Relaxed structures from a DFT study of a neutral Al atom on Si's site in clean Si(001)-2×1, strained by −3.0% in its plane

They can include metastable forms and reference structures, such as a clean host or a free molecule. Learned potentials proposed many of the starting structures, and made any amorphous part.

A slab (AlH32Si223, net moment 1 μB), relaxed in r2SCAN+rVV10 with the first 64 atoms held:
256
Lattice="14.9135 0 0 0 14.9135 0 0 0 32.5" pbc="T T F"
H 1.111 1.864 6
H 2.618 1.864 6
H 4.839 1.864 6
H 6.346 1.864 6
H 8.568 1.864 6
H 10.074 1.864 6
H 12.296 1.864 6
H 13.803 1.864 6
H 1.111 5.593 6
H 2.618 5.593 6
H 4.839 5.593 6
H 6.346 5.593 6
H 8.568 5.593 6
H 10.074 5.593 6
H 12.296 5.593 6
H 13.803 5.593 6
H 1.111 9.321 6
H 2.618 9.321 6
H 4.839 9.321 6
H 6.346 9.321 6
H 8.568 9.321 6
H 10.074 9.321 6
H 12.296 9.321 6
H 13.803 9.321 6
H 1.111 13.049 6
H 2.618 13.049 6
H 4.839 13.049 6
H 6.346 13.049 6
H 8.568 13.049 6
H 10.074 13.049 6
H 12.296 13.049 6
H 13.803 13.049 6
Si 0 1.864 6.993
Si 3.728 1.864 6.993
Si 7.457 1.864 6.993
Si 11.185 1.864 6.993
Si 0 5.593 6.993
Si 3.728 5.593 6.993
Si 7.457 5.593 6.993
Si 11.185 5.593 6.993
Si 0 9.321 6.993
Si 3.728 9.321 6.993
Si 7.457 9.321 6.993
Si 11.185 9.321 6.993
Si 0 13.049 6.993
Si 3.728 13.049 6.993
Si 7.457 13.049 6.993
Si 11.185 13.049 6.993
Si 0 0 8.38
Si 3.728 0 8.38
Si 7.457 0 8.38
Si 11.185 0 8.38
Si 0 3.728 8.38
Si 3.728 3.728 8.38
Si 7.457 3.728 8.38
Si 11.185 3.728 8.38
Si 0 7.457 8.38
Si 3.728 7.457 8.38
Si 7.457 7.457 8.38
Si 11.185 7.457 8.38
Si 0 11.185 8.38
Si 3.728 11.185 8.38
Si 7.457 11.185 8.38
Si 11.185 11.185 8.38
Si 1.864 0 9.765
Si 5.593 0 9.772
Si 9.321 0 9.764
Si 13.049 0 9.772
Si 1.864 3.728 9.765
Si 5.593 3.729 9.771
Si 9.321 3.729 9.764
Si 13.049 3.729 9.771
Si 1.864 7.457 9.764
Si 5.593 7.457 9.771
Si 9.321 7.457 9.764
Si 13.049 7.457 9.771
Si 1.864 11.185 9.765
Si 5.593 11.185 9.771
Si 9.321 11.185 9.764
Si 13.049 11.185 9.771
Si 9.321 1.865 11.149
Si 1.865 5.593 11.15
Si 9.321 5.593 11.149
Si 9.321 9.321 11.149
Si 9.321 13.049 11.149
Si 1.864 1.864 11.151
Si 5.594 1.865 11.162
Si 13.048 1.865 11.162
Si 5.593 5.593 11.163
Si 13.048 5.593 11.163
Si 1.865 9.321 11.15
Si 5.593 9.321 11.163
Si 13.048 9.321 11.163
Si 1.865 13.049 11.151
Si 5.594 13.048 11.162
Si 13.048 13.048 11.162
Si 0.006 1.866 12.545
Si 3.723 1.865 12.545
Si 7.465 1.865 12.545
Si 11.177 1.865 12.545
Si 0.007 5.592 12.544
Si 3.722 5.593 12.545
Si 7.465 5.592 12.546
Si 11.176 5.593 12.546
Si 0.007 9.32 12.544
Si 3.722 9.321 12.545
Si 7.465 9.32 12.546
Si 11.176 9.321 12.545
Si 0.006 13.046 12.545
Si 3.723 13.049 12.545
Si 7.465 13.047 12.545
Si 11.176 13.049 12.545
Si 0.004 -0.001 13.93
Si 3.718 0.001 13.934
Si 7.467 0 13.932
Si 11.166 0.001 13.933
Si 0.016 3.73 13.936
Si 3.721 3.73 13.935
Si 7.475 3.729 13.936
Si 11.174 3.73 13.935
Si 0.007 7.456 13.933
Si 3.713 7.457 13.936
Si 7.466 7.456 13.935
Si 11.165 7.457 13.936
Si 0.016 11.182 13.936
Si 3.721 11.185 13.935
Si 7.475 11.184 13.936
Si 11.174 11.185 13.935
Si 1.858 0 15.335
Si 5.595 0 15.302
Si 9.315 0 15.348
Si 13.041 0 15.298
Si 1.87 3.731 15.348
Si 5.599 3.73 15.301
Si 13.051 3.731 15.3
Si 1.858 7.457 15.346
Si 5.59 7.457 15.301
Si 13.043 7.457 15.297
Si 1.87 11.183 15.348
Si 5.599 11.183 15.301
Si 13.051 11.182 15.3
Si 9.326 3.73 15.353
Si 9.314 7.457 15.353
Si 9.326 11.183 15.353
Si 1.864 1.859 16.737
Si 5.6 1.866 16.681
Si 9.321 1.863 16.749
Si 13.046 1.866 16.677
Si 1.866 5.596 16.748
Si 5.595 5.594 16.683
Si 13.042 5.596 16.681
Si 1.866 9.318 16.748
Si 5.595 9.32 16.683
Si 13.043 9.318 16.681
Si 5.6 13.047 16.68
Si 13.046 13.048 16.676
Si 1.864 13.055 16.737
Si 9.321 13.05 16.749
Si 9.318 5.594 16.755
Si 9.318 9.32 16.755
Si 3.761 1.856 18.091
Si 7.428 1.871 18.111
Si 11.219 1.865 18.104
Si 14.88 1.861 18.092
Si 3.765 5.599 18.104
Si 7.421 5.593 18.114
Si 11.216 5.6 18.112
Si 14.876 5.592 18.097
Si 3.765 9.314 18.105
Si 7.421 9.321 18.115
Si 11.216 9.312 18.112
Si 14.876 9.323 18.097
Si 7.428 13.042 18.111
Si 11.219 13.047 18.104
Si 3.762 13.057 18.09
Si 14.88 13.054 18.091
Si 3.809 0 19.491
Si 7.425 0 19.49
Si 11.27 -0.001 19.492
Si 14.881 0 19.485
Si 3.757 3.72 19.471
Si 7.387 3.733 19.511
Si 11.212 3.731 19.493
Si 14.841 3.722 19.479
Si 3.816 7.457 19.508
Si 7.421 7.457 19.508
Si 11.244 7.456 19.519
Si 14.876 7.457 19.482
Si 3.757 11.194 19.471
Si 7.387 11.181 19.511
Si 11.212 11.181 19.493
Si 14.84 11.193 19.479
Si 1.889 0.001 20.767
Si 9.35 -0.001 20.766
Si 1.843 3.727 20.761
Si 9.307 3.749 20.802
Si 1.882 7.458 20.765
Si 9.329 7.456 20.819
Si 1.843 11.19 20.761
Si 9.308 11.161 20.802
Si 5.624 0 20.984
Si 13.084 0 20.985
Si 5.546 3.718 20.969
Si 13.027 3.713 20.965
Si 5.628 7.457 21.012
Si 13.078 7.457 20.981
Si 5.546 11.196 20.969
Si 13.027 11.2 20.964
Si 1.866 1.867 22.134
Si 9.327 1.861 22.137
Si 1.857 5.591 22.129
Si 1.857 9.325 22.128
Si 1.866 13.049 22.136
Si 9.328 13.049 22.137
Si 9.266 5.602 22.206
Si 9.266 9.308 22.207
Si 5.591 1.863 22.408
Si 13.052 1.864 22.408
Si 5.579 5.561 22.405
Si 13.073 5.574 22.381
Si 13.072 9.34 22.38
Si 5.579 9.354 22.404
Si 13.052 13.049 22.409
Si 5.591 13.051 22.409
Si 3.635 1.749 23.7
Si 11.098 1.74 23.702
Si 0.095 1.981 23.696
Si 7.554 1.956 23.692
Si 7.485 5.401 23.737
Si 0.094 5.463 23.696
Si 11.137 5.639 23.684
Si 3.625 5.706 23.686
Si 3.625 9.211 23.685
Si 11.136 9.277 23.684
Si 0.094 9.446 23.693
Si 7.484 9.514 23.739
Si 0.095 12.928 23.697
Si 7.554 12.958 23.691
Si 3.636 13.168 23.701
Si 11.098 13.176 23.702
Si 8.472 0 24.426
Si 2.725 3.728 24.444
Si 0.985 7.455 24.432
Si 2.725 11.189 24.444
Si 0.995 14.911 24.442
Si 10.154 3.695 24.454
Si 10.153 11.221 24.454
Al 8.19 7.457 24.672
Si 10.614 7.458 25.019
Si 3.193 0.002 25.234
Si 10.664 0.001 25.245
Si 0.526 3.722 25.24
Si 3.186 7.459 25.215
Si 0.526 11.186 25.239
Si 7.964 3.661 25.258
Si 7.964 11.254 25.258

A slab (AlH32Si223, net moment 1 μB), relaxed in r2SCAN+rVV10 with the first 64 atoms held:
256
Lattice="14.9135 0 0 0 14.9135 0 0 0 32.5" pbc="T T F"
H 1.111 1.864 6
H 2.618 1.864 6
H 4.839 1.864 6
H 6.346 1.864 6
H 8.568 1.864 6
H 10.074 1.864 6
H 12.296 1.864 6
H 13.803 1.864 6
H 1.111 5.593 6
H 2.618 5.593 6
H 4.839 5.593 6
H 6.346 5.593 6
H 8.568 5.593 6
H 10.074 5.593 6
H 12.296 5.593 6
H 13.803 5.593 6
H 1.111 9.321 6
H 2.618 9.321 6
H 4.839 9.321 6
H 6.346 9.321 6
H 8.568 9.321 6
H 10.074 9.321 6
H 12.296 9.321 6
H 13.803 9.321 6
H 1.111 13.049 6
H 2.618 13.049 6
H 4.839 13.049 6
H 6.346 13.049 6
H 8.568 13.049 6
H 10.074 13.049 6
H 12.296 13.049 6
H 13.803 13.049 6
Si 0 1.864 6.993
Si 3.728 1.864 6.993
Si 7.457 1.864 6.993
Si 11.185 1.864 6.993
Si 0 5.593 6.993
Si 3.728 5.593 6.993
Si 7.457 5.593 6.993
Si 11.185 5.593 6.993
Si 0 9.321 6.993
Si 3.728 9.321 6.993
Si 7.457 9.321 6.993
Si 11.185 9.321 6.993
Si 0 13.049 6.993
Si 3.728 13.049 6.993
Si 7.457 13.049 6.993
Si 11.185 13.049 6.993
Si 0 0 8.38
Si 3.728 0 8.38
Si 7.457 0 8.38
Si 11.185 0 8.38
Si 0 3.728 8.38
Si 3.728 3.728 8.38
Si 7.457 3.728 8.38
Si 11.185 3.728 8.38
Si 0 7.457 8.38
Si 3.728 7.457 8.38
Si 7.457 7.457 8.38
Si 11.185 7.457 8.38
Si 0 11.185 8.38
Si 3.728 11.185 8.38
Si 7.457 11.185 8.38
Si 11.185 11.185 8.38
Si 1.864 0 9.765
Si 5.593 0 9.771
Si 9.321 0 9.764
Si 13.049 0 9.771
Si 1.864 3.728 9.765
Si 5.593 3.729 9.771
Si 9.321 3.729 9.764
Si 13.049 3.729 9.771
Si 1.864 7.457 9.765
Si 5.593 7.457 9.771
Si 9.321 7.457 9.764
Si 13.049 7.457 9.772
Si 1.864 11.185 9.765
Si 5.593 11.184 9.771
Si 9.321 11.185 9.764
Si 13.049 11.184 9.771
Si 9.321 1.865 11.149
Si 9.321 5.593 11.149
Si 9.321 9.321 11.149
Si 9.321 13.049 11.149
Si 1.864 1.864 11.151
Si 5.594 1.865 11.162
Si 13.048 1.865 11.162
Si 1.864 5.593 11.151
Si 5.593 5.593 11.163
Si 13.049 5.593 11.163
Si 1.864 9.321 11.151
Si 5.593 9.321 11.163
Si 13.049 9.321 11.163
Si 1.864 13.05 11.151
Si 5.594 13.049 11.162
Si 13.048 13.048 11.162
Si 0.005 1.865 12.545
Si 3.723 1.865 12.545
Si 7.465 1.865 12.545
Si 11.176 1.865 12.545
Si 0.006 5.593 12.546
Si 3.722 5.593 12.545
Si 7.465 5.593 12.545
Si 11.177 5.593 12.546
Si 0.007 9.32 12.546
Si 3.722 9.321 12.545
Si 7.465 9.32 12.546
Si 11.177 9.321 12.546
Si 0.005 13.048 12.544
Si 3.723 13.049 12.545
Si 7.465 13.048 12.545
Si 11.177 13.049 12.545
Si 0.008 -0.001 13.932
Si 3.725 0.001 13.933
Si 7.475 -0.001 13.932
Si 11.173 0 13.932
Si 0.007 3.728 13.935
Si 3.714 3.729 13.935
Si 7.467 3.728 13.935
Si 11.167 3.729 13.935
Si 0.015 7.456 13.936
Si 3.722 7.457 13.935
Si 7.476 7.456 13.936
Si 11.176 7.457 13.935
Si 0.007 11.185 13.935
Si 3.714 11.185 13.935
Si 7.467 11.184 13.935
Si 11.167 11.185 13.936
Si 1.866 0 15.334
Si 5.603 0 15.301
Si 9.325 0 15.348
Si 13.046 0 15.302
Si 1.86 3.729 15.347
Si 5.591 3.73 15.3
Si 13.042 3.729 15.3
Si 1.871 7.457 15.346
Si 5.601 7.457 15.3
Si 13.052 7.457 15.301
Si 1.86 11.185 15.347
Si 5.591 11.184 15.3
Si 13.042 11.185 15.3
Si 9.316 3.729 15.352
Si 9.327 7.457 15.353
Si 9.316 11.184 15.352
Si 1.861 1.857 16.736
Si 5.598 1.866 16.68
Si 9.319 1.863 16.749
Si 13.04 1.866 16.681
Si 1.867 5.593 16.746
Si 5.6 5.594 16.682
Si 13.046 5.592 16.681
Si 1.867 9.32 16.745
Si 5.6 9.32 16.681
Si 13.046 9.322 16.681
Si 5.598 13.048 16.681
Si 13.04 13.048 16.682
Si 1.861 13.056 16.736
Si 9.319 13.051 16.749
Si 9.325 5.593 16.753
Si 9.325 9.32 16.753
Si 3.758 1.855 18.089
Si 7.425 1.868 18.11
Si 11.211 1.87 18.111
Si 14.878 1.858 18.092
Si 3.768 5.59 18.1
Si 7.427 5.596 18.112
Si 11.221 5.592 18.113
Si 14.88 5.595 18.098
Si 3.768 9.322 18.099
Si 7.427 9.318 18.111
Si 11.221 9.321 18.112
Si 14.88 9.319 18.097
Si 7.425 13.047 18.111
Si 11.211 13.044 18.112
Si 3.758 13.057 18.089
Si 14.878 13.056 18.092
Si 3.761 0 19.488
Si 7.372 0.001 19.498
Si 11.211 0 19.494
Si 14.832 0 19.49
Si 3.798 3.714 19.475
Si 7.436 3.733 19.503
Si 11.25 3.731 19.51
Si 14.881 3.722 19.473
Si 3.771 7.457 19.487
Si 7.397 7.457 19.509
Si 11.222 7.457 19.503
Si 14.837 7.457 19.489
Si 3.797 11.197 19.475
Si 7.436 11.181 19.502
Si 11.25 11.181 19.51
Si 14.88 11.192 19.473
Si 1.838 0 20.768
Si 9.288 0.001 20.777
Si 1.884 3.723 20.759
Si 9.343 3.753 20.819
Si 1.846 7.457 20.763
Si 9.311 7.458 20.805
Si 1.883 11.188 20.759
Si 9.343 11.161 20.819
Si 5.558 0 20.992
Si 13.017 0 20.982
Si 5.609 3.704 20.959
Si 13.088 3.718 20.97
Si 5.573 7.456 20.984
Si 13.031 7.457 20.988
Si 5.609 11.209 20.959
Si 13.088 11.195 20.971
Si 1.863 1.865 22.136
Si 1.863 5.588 22.125
Si 1.862 9.324 22.128
Si 1.863 13.048 22.134
Si 9.315 1.862 22.158
Si 9.345 5.621 22.209
Si 9.344 9.295 22.209
Si 9.315 13.053 22.156
Si 5.595 1.863 22.42
Si 13.052 1.861 22.406
Si 5.557 5.563 22.369
Si 13.061 5.573 22.391
Si 5.556 9.35 22.369
Si 13.061 9.34 22.391
Si 5.595 13.05 22.419
Si 13.052 13.052 22.406
Si 0.092 1.744 23.7
Si 7.542 1.71 23.731
Si 3.633 1.985 23.7
Si 11.101 1.971 23.704
Si 3.627 5.465 23.688
Si 7.475 5.535 23.685
Si 11.144 5.522 23.722
Si 0.095 5.704 23.683
Si 0.094 9.205 23.685
Si 7.474 9.375 23.687
Si 11.143 9.393 23.722
Si 3.627 9.453 23.69
Si 3.632 12.933 23.697
Si 11.1 12.945 23.703
Si 0.093 13.165 23.698
Si 7.542 13.2 23.729
Si 2.73 0.002 24.443
Si 8.518 3.648 24.433
Si 0.995 3.727 24.442
Si 2.742 7.459 24.425
Si 0.995 11.182 24.442
Si 8.517 11.261 24.432
Si 10.186 0.001 24.46
Al 8.47 7.454 24.697
Si 10.861 7.458 24.976
Si 3.195 3.729 25.238
Si 10.706 3.733 25.22
Si 0.542 7.454 25.212
Si 3.195 11.189 25.238
Si 10.705 11.183 25.219
Si 0.533 14.911 25.233
Si 7.988 14.911 25.277

A slab (AlH32Si223, net moment 1 μB), relaxed in r2SCAN+rVV10 with the first 64 atoms held:
256
Lattice="14.9135 0 0 0 14.9135 0 0 0 32.5" pbc="T T F"
H 1.111 1.864 6
H 2.618 1.864 6
H 4.839 1.864 6
H 6.346 1.864 6
H 8.568 1.864 6
H 10.074 1.864 6
H 12.296 1.864 6
H 13.803 1.864 6
H 1.111 5.593 6
H 2.618 5.593 6
H 4.839 5.593 6
H 6.346 5.593 6
H 8.568 5.593 6
H 10.074 5.593 6
H 12.296 5.593 6
H 13.803 5.593 6
H 1.111 9.321 6
H 2.618 9.321 6
H 4.839 9.321 6
H 6.346 9.321 6
H 8.568 9.321 6
H 10.074 9.321 6
H 12.296 9.321 6
H 13.803 9.321 6
H 1.111 13.049 6
H 2.618 13.049 6
H 4.839 13.049 6
H 6.346 13.049 6
H 8.568 13.049 6
H 10.074 13.049 6
H 12.296 13.049 6
H 13.803 13.049 6
Si 0 1.864 6.993
Si 3.728 1.864 6.993
Si 7.457 1.864 6.993
Si 11.185 1.864 6.993
Si 0 5.593 6.993
Si 3.728 5.593 6.993
Si 7.457 5.593 6.993
Si 11.185 5.593 6.993
Si 0 9.321 6.993
Si 3.728 9.321 6.993
Si 7.457 9.321 6.993
Si 11.185 9.321 6.993
Si 0 13.049 6.993
Si 3.728 13.049 6.993
Si 7.457 13.049 6.993
Si 11.185 13.049 6.993
Si 0 0 8.38
Si 3.728 0 8.38
Si 7.457 0 8.38
Si 11.185 0 8.38
Si 0 3.728 8.38
Si 3.728 3.728 8.38
Si 7.457 3.728 8.38
Si 11.185 3.728 8.38
Si 0 7.457 8.38
Si 3.728 7.457 8.38
Si 7.457 7.457 8.38
Si 11.185 7.457 8.38
Si 0 11.185 8.38
Si 3.728 11.185 8.38
Si 7.457 11.185 8.38
Si 11.185 11.185 8.38
Si 1.865 -0.001 9.765
Si 5.593 0 9.771
Si 9.321 0 9.764
Si 13.049 0 9.771
Si 1.864 3.73 9.764
Si 5.593 3.729 9.771
Si 9.321 3.729 9.764
Si 13.049 3.729 9.771
Si 1.864 7.456 9.765
Si 5.593 7.456 9.771
Si 9.321 7.456 9.764
Si 13.049 7.456 9.771
Si 1.864 11.187 9.766
Si 5.593 11.185 9.771
Si 9.321 11.185 9.764
Si 13.049 11.185 9.771
Si 1.866 1.865 11.148
Si 9.321 1.865 11.149
Si 9.32 5.593 11.15
Si 1.865 9.321 11.148
Si 9.321 9.32 11.149
Si 9.32 13.049 11.149
Si 5.594 1.865 11.161
Si 13.048 1.864 11.162
Si 1.864 5.593 11.152
Si 5.593 5.592 11.164
Si 13.048 5.592 11.164
Si 5.594 9.32 11.161
Si 13.048 9.32 11.162
Si 1.864 13.05 11.155
Si 5.593 13.049 11.163
Si 13.047 13.049 11.162
Si 0.008 1.865 12.541
Si 3.723 1.866 12.542
Si 7.465 1.865 12.545
Si 11.176 1.866 12.545
Si 0.006 5.592 12.547
Si 3.722 5.593 12.547
Si 7.465 5.591 12.547
Si 11.176 5.593 12.546
Si 0.007 9.319 12.542
Si 3.723 9.32 12.542
Si 7.465 9.319 12.545
Si 11.177 9.32 12.545
Si 3.724 13.049 12.549
Si 7.465 13.048 12.547
Si 0.003 13.05 12.547
Si 11.175 13.051 12.545
Si 0.006 0.005 13.933
Si 3.716 0.005 13.934
Si 7.467 0.001 13.934
Si 11.165 0.002 13.934
Si 0.015 3.726 13.935
Si 3.722 3.727 13.935
Si 7.475 3.727 13.937
Si 11.173 3.73 13.936
Si 0.007 7.458 13.935
Si 3.714 7.459 13.935
Si 7.467 7.456 13.936
Si 11.165 7.458 13.936
Si 0.014 11.182 13.932
Si 3.726 11.18 13.934
Si 7.476 11.182 13.935
Si 11.174 11.185 13.933
Si 1.86 -0.001 15.341
Si 5.592 0.004 15.301
Si 13.04 0.015 15.298
Si 1.869 3.725 15.345
Si 5.599 3.725 15.301
Si 13.051 3.731 15.299
Si 1.86 7.456 15.345
Si 5.591 7.456 15.302
Si 13.041 7.462 15.3
Si 1.871 11.181 15.339
Si 5.604 11.174 15.304
Si 13.05 11.184 15.297
Si 9.314 0.004 15.352
Si 9.325 3.73 15.355
Si 9.315 7.455 15.354
Si 9.326 11.182 15.351
Si 1.858 1.859 16.743
Si 5.6 1.865 16.689
Si 13.027 1.875 16.691
Si 1.865 5.59 16.74
Si 5.593 5.59 16.679
Si 13.049 5.596 16.676
Si 1.863 9.322 16.741
Si 5.606 9.312 16.694
Si 13.036 9.324 16.685
Si 1.876 13.045 16.734
Si 5.596 13.046 16.671
Si 9.323 13.049 16.745
Si 13.061 13.058 16.662
Si 9.317 1.866 16.757
Si 9.319 5.593 16.756
Si 9.32 9.319 16.756
Si 3.759 1.843 18.095
Si 7.427 1.872 18.125
Si 11.201 1.889 18.133
Si 14.868 1.873 18.095
Si 3.76 5.581 18.097
Si 7.416 5.587 18.11
Si 11.223 5.601 18.104
Si 14.881 5.599 18.094
Si 3.763 9.309 18.096
Si 7.436 9.304 18.131
Si 11.209 9.321 18.123
Si 14.874 9.333 18.092
Si 3.769 13.032 18.096
Si 7.421 13.04 18.097
Si 11.234 13.066 18.08
Si 14.893 13.055 18.083
Si 11.267 0.001 19.491
Si 14.89 0.002 19.471
Si 3.747 3.706 19.475
Si 7.377 3.739 19.523
Si 14.819 3.737 19.483
Si 11.178 3.765 19.528
Si 3.802 7.446 19.483
Si 7.434 7.429 19.525
Si 11.252 7.447 19.515
Si 14.878 7.47 19.474
Si 3.778 11.169 19.487
Si 7.386 11.185 19.501
Si 11.234 11.215 19.475
Si 14.852 11.2 19.479
Si 3.81 14.891 19.488
Si 7.424 14.902 19.488
Si 1.891 -0.001 20.764
Si 9.346 -0.001 20.768
Si 1.825 3.716 20.756
Si 9.353 7.424 20.831
Si 1.88 7.462 20.759
Si 1.855 11.177 20.763
Si 9.319 11.236 20.758
Si 9.267 3.841 20.853
Si 13.096 0.001 20.965
Si 5.534 3.707 20.977
Si 13.01 3.752 20.982
Si 5.604 7.434 20.98
Si 13.088 7.472 20.979
Si 5.573 11.151 20.994
Si 13.037 11.213 20.962
Si 5.623 14.876 20.982
Si 1.869 1.861 22.141
Si 9.346 1.898 22.083
Si 1.8 5.588 22.105
Si 1.886 9.319 22.143
Si 9.351 9.356 22.075
Si 1.874 13.045 22.123
Si 9.325 13.073 22.19
Si 5.568 1.83 22.391
Si 13.081 1.87 22.371
Si 5.511 5.566 22.384
Si 9.265 5.641 22.37
Si 13.055 5.617 22.415
Si 5.619 9.281 22.42
Si 13.086 9.356 22.377
Si 5.605 13.013 22.42
Si 13.062 13.063 22.407
Si 7.568 1.754 23.602
Si 11.116 1.796 23.614
Si 3.559 5.69 23.639
Si 7.629 9.318 23.631
Si 11.119 9.309 23.623
Si 3.636 1.72 23.716
Si 0.094 1.986 23.701
Si 0.078 5.48 23.697
Si 3.66 9.171 23.712
Si 0.107 9.451 23.696
Si 0.109 12.935 23.686
Si 3.637 13.137 23.688
Si 11.128 13.232 23.735
Si 11.177 5.817 23.789
Si 7.529 12.789 23.765
Al 7.274 5.431 24.013
Si 1 0.004 24.441
Si 2.71 3.705 24.43
Si 0.99 7.46 24.438
Si 2.744 11.152 24.442
Si 10.19 11.255 24.433
Si 8.518 14.736 24.412
Si 10.36 3.79 24.459
Si 8.49 7.369 24.54
Si 8.149 3.476 25.05
Si 10.693 0.088 25.232
Si 0.516 3.732 25.235
Si 3.188 7.412 25.221
Si 10.716 7.616 25.213
Si 8.007 11.03 25.241
Si 0.544 11.193 25.234
Si 3.197 14.88 25.235
